When Mg2CrO5B (space group Pbam, no. 55) is calculated with r²SCAN+U shifted to the HSE06 gap, the refractive index in the long-wavelength limit is 1.80, the optical permittivity ε_opt is 3.23, the 589 nm refractive index is 1.82, the Δn(λ → ∞) is 0.046, the birefringence (λ = 589 nm) is 0.052 and the V_d is 48.